BaFCl (space group P4/nmm), -1% biaxial strain in the (100) plane by HSE06@PBE -> calculated smallest direct gap 6.814 eV